DFT results

| Crystal | Symmetry | Case | Functional | Result |
|---|---|---|---|---|
| hexagonal Ta₂Co₃Ga(101̄2) | P6₃/mmc | - | r²SCAN | specific surface energy 2.66 J/m^2 |
| rhombohedral Pb₄Zr₉N₆(0001) | R3̄m | - | r²SCAN | electron work function 4.66 eV |
| orthorhombic RhPd₄Ga₂Ge | Pbam | - | r2SCAN+rVV10 | mass per unit volume 10.73 g/cm3; formation energy with respect to competing phases 63 meV per atom; cohesive energy 4.79 eV atom⁻¹; D(E_F) 0.38 per eV per atom |
| triclinic BaPbAl₄O₂(BO₃)₄ | P1̄ | - | r²SCAN | mass per unit volume 3.93 g/cm3; formation energy with respect to competing phases 77 meV per atom; cohesive energy 6.31 eV atom⁻¹ |
| MoB2O6 | Pmn21 | - | r2SCAN+U | ΔE_f -2.27 eV atom⁻¹ |
| kesterite Cu₂BeSnS₄ | - | - | an optimally tuned hybrid (PBE-based) | tuned amount of Fock exchange in the short range 24.7 %; position variance ⟨r²⟩ − ⟨r⟩² of the tuning Wannier function 3.78 Å² |
| orthorhombic NbPd₃Te | Pmmm | - | r²SCAN | modulus of rigidity (G) 32 GPa; Young's modulus E 79 GPa |
| TlPSeS2 | Immm | (110) surface | r2SCAN+rVV10 | ionisation energy 5.77 eV |
| monoclinic Th₂Sc₂SnSiC | C2/m | - | r²SCAN | ΔE_f -0.80 eV atom⁻¹ |
| TiSiAs | P4/nmm | - | r²SCAN | mean linear thermal expansion coefficient at room temperature within the full quasi-harmonic approximation (r2SCAN) 10.7 10⁻⁶/K; degree of cancellation of the positive thermal expansivity contribution by negative-γ phonon modes at room temperature (r2SCAN meta-GGA) 0.00 %; lowest linear thermal expansion coefficient in any direction at room temperature (r2SCAN) 8.5 10⁻⁶/K; r2SCAN linear thermal expansion coefficient (LTEC) along the direction of maximum expansion at room temperature 11.1 10⁻⁶/K |
| monoclinic Sb₂Te₃ | P2₁/c | - | r2SCAN+rVV10 | net spin moment 0.00 Bohr magnetons per atom |
| monoclinic Co₇Ge(110) | C2/m | - | r²SCAN | specific surface energy 2.11 J/m^2 |